MoCp2Cl2 adsorbed on Mo(110) precovered with 24.0 B per nm², 1.75 nm² cell
functional: rev-vdW-DF2
remark: the search may have missed a lower arrangement of the layer
shortest bond from adsorbate Cl to surface B: 1.90 Å
longest Mo-C bond length within the adsorbate: 2.40 Å
longest C-C bond length within the adsorbate: 1.44 Å
longest Mo-Cl bond length within the adsorbate: 2.55 Å